Computed values

Compound	Symmetry	System	Theory	Remark	Substitution energy E_sub [eV]
Y3MgO	C2/m, no. 12	C replacing O, 1 in 7	HSE06	-	4.19
AlZn3La2Ge4	C222, no. 21	Ni replacing Ge (site 1 of 3), 1 in 12	LDA	doubtful: it includes the strain energy of another functional's geometry	-0.83
2H-silver aluminium oxide	-	Pb replacing Ag, 1 in 8	optB86b-vdW	doubtful: it includes the strain energy of another functional's geometry	0.33
Y5S7	C2/m, no. 12	Se replacing S (site 2 of 4), 1 in 21	r2SCAN+rVV10	-	0.65
elemental silicon (Si)	Ia-3, no. 206	substitutional Bi dopant, 1 in 64	PBEsol	-	1.26
dizirconium silicide (Zr2Si)	I4/mcm, no. 140	Cr replacing Si, 1 in 8	BEEF-vdW	doubtful: it includes the strain energy of another functional's geometry	3.32
HgBeS2	R3m, no. 160	Sb replacing Hg, 1 in 13	r²SCAN	doubtful	1.25
Al2CuZr	P4/mmm, no. 123	Ga replacing Al, 1 in 16	optB88-vdW	doubtful: it includes the strain energy of another functional's geometry	0.00
β-gallium mononitride	-	Cd replacing Ga, 1 in 16	WC	doubtful: it includes the strain energy of another functional's geometry	3.67
ZnTa3C2	P6_3/mmc, no. 194	N replacing C, 1 in 16	r²SCAN	-	-0.56
cadmium indium oxide (CdIn2O4)	I4_1/amd, no. 141	Na replacing Cd, 1 in 4	HSE06	doubtful: it includes the strain energy of another functional's geometry	1.70
Cr2MnSrO8	P-3, no. 147	Mo replacing Cr, 1 in 6	r2SCAN+rVV10	not the ground state	-0.95